Calculated properties

rev-vdW-DF2 run on solid Tl(C12H28NP2S2) (C12H28NP2S2 has SMILES CC(C)P(=S)(N=P([S-])(C(C)C)C(C)C)C(C)C), 2 formula units per primitive cell of the P-1 molecular crystal finished: average Tl-S bond distance = 2.961 Å, shortest nonbonded C...C distance between molecules = 3.38 Å, smallest intermolecular C–H separation = 2.82 Å, smallest intermolecular S–H separation = 2.94 Å, smallest intermolecular Tl–S separation = 3.16 Å